DFT results

Ca3Al3N5 (P-1) by DFT-r2SCAN → splitting of the top two valence bands 0.16 eV
In2(HPO3)3 (P63/m) by DFT-r2SCAN → splitting of the top two valence bands 0.00 eV
beta-UO2(SO4) by DFT-r2SCAN → splitting of the top two valence bands 0.00 eV
Ruddlesden–Popper NaNdTiO4 (P4/nmm, No. 129) by DFT-r2SCAN → splitting of the top two valence bands 0.00 eV